DFT results

Fe3CoNi4 in P4/mmm was studied in SCAN, where its density of states within about 0.2 eV of the Fermi energy equals 0.613 states/eV per atom, its spin polarization near EF equals -54.10 % and its maximum local spin moment equals 2.840 μB.